First-principles data

Crystal	Space group	Case	Method	Remark	Result
CaRhN	P42/mmc	-	HSE06 hybrid DFT	-	density of states within about 0.4 eV of the Fermi level 0.283 states/eV per atom
VW2Ge3Si3	I4mm	-	MACE-MPA-0 (machine-learned potential)	without LO-TO splitting	top optical phonon 358 cm-1
Y5Au4Al(110) surface	P4/mmm	d_slab = 7.5 Å	HSE06 hybrid DFT	-	calculated band gap 0.00 eV
Pt9AlSn2	P4/mmm	Zn_Pt (site 3 of 4), on 1 of 36 sublattice sites	r2SCAN meta-GGA	-	substitution energy -0.08 eV